Calculated properties

Compound	Space group	Functional	Refractive index at 589 nm (across c)	Refractive index at 589 nm (along c)
trigonal Cs1 O8 P2 Ru1	P-3	r²SCAN shifted to the HSE06 gap	2.48	2.27